Calculated properties

Q: What does r2SCAN+rVV10 give for AlGaS2 in C2/c?
A: The calculated density is 2.86 g/cm3, the decomposition energy ΔEd (compound minus competing phases) is 167 meV per atom and the cohesive energy (E_coh) is 4.05 eV per atom.

Task: estimate the r2SCAN+rVV10 result for TiTlLi2CsO4 in P-1.
Answer: ΔEf -2.24 eV per atom

Q: What does hybrid DFT (HSE06) give for Zn3Ag2SiO6 in P31m?
A: The calculated direct gap Eg^dir is 1.86 eV, the calculated E_gap with SO coupling is 1.46 eV, the calculated density is 5.77 g/cm3 and the decomposition energy ΔEd (compound minus competing phases) is 89 meV per atom.

Q: What does an estimate of Ce³⁺'s light (r2SCAN+U ΔSCF and a learned potential's force constants) give for SrAl2Ge2O8 in P-3?
A: The estimated Ce³⁺ Stokes shift is 0.14 eV and the estimated spectral width of each of the two luminescence bands of trivalent cerium at room temperature is 150 meV.